First-principles data

Within BEEF-vdW, CuIrAl4 (P4/mmm) (1 + 1 superlattice) is found to have a calculated band gap of 0.00 eV.
Pd5Ru (Cmmm) was studied in GAM, where its calculated band gap equals 0.00 eV.
Within DFT-r2SCAN, Ti2Pd2SiGe (P2_1/m) (2 + 2 superlattice) is found to have a mean distance from Si to its 9 nearest neighbours of 2.579 Å and a mean distance from Ge to its 9 nearest neighbours of 2.622 Å.
Within DFT-PBEsol, Ti4CdAu (P4/mmm) (1 + 1 superlattice) is found to have a volume of 17.1 Å³/atom.
Within DFT-PBEsol, Zr2Ta2FeCo (P42_12) (1 + 1 superlattice) is found to have a volume of 16.3 Å³/atom.
BiSeCl (P6_3mc) was studied in optPBE-vdW, where its calculated band gap equals 1.32 eV.
Within PET-OMAD-S (machine-learned potential), Cu2Sn (Pnma) is found to have a formation energy of 0.05 eV/atom.
Within DFT-r2SCAN, Zr2InGa (Cmmm) is found to have a reflectance at 589 nm of 47.89 %, a refractive index at 589 nm of 3.136, an extinction coefficient at 589 nm of 2.639, a refractive index at 193 nm of 1.589 and an extinction coefficient at 193 nm of 2.606.
Within DFT-PBEsol, Ta2Ti2WRu3 (P4/mmm) (4 + 4 superlattice) is found to have a density of states within about 0.4 eV of the Fermi level of 0.660 states/eV per atom, a shear modulus (Hill average) of 80.56 GPa, a Young's modulus (Hill average) of 217.6 GPa, an elastic constant C11 of 337.1 GPa, an elastic constant C12 of 207.0 GPa and an elastic constant C13 of 173.6 GPa.
Within RPA@PBEsol, V6GaNi (Pm-3) (1 + 1 superlattice) (remark: doubtful: it includes the strain energy of another functional's geometry) is found to have a formation energy of -0.16 eV/atom.
Within DFT-r2SCAN, YLuNi4Sb2 (P-6m2) (1 + 1 superlattice) is found to have a density of states within about 0.4 eV of the Fermi level of 0.593 states/eV per atom.
Ir2SnGe (P-6m2) (1 + 1 superlattice) was studied in DFT-HSE06, where its calculated band gap equals 0.00 eV.